Computed values

1. Pb₅S₂SeTe₂ in I4mm, No. 107: GGA-PBEsol mean atomic volume 29.8 A^3/atom
2. Cd₂PtPd₂Se₈ in C2/m, No. 12: r2SCAN meta-GGA ΔEf -0.37 eV/atom
3. TlScS₂O₈ in P3̄m1, No. 164: GGA-PBEsol (remark: doubtful) CBM effective mass 1.09 m_e
4. NiRb₂F₄ in I4/mmm, No. 139, parallel spins: HSE06 hybrid DFT largest single-site spin moment (m_max) 1.807 μ_B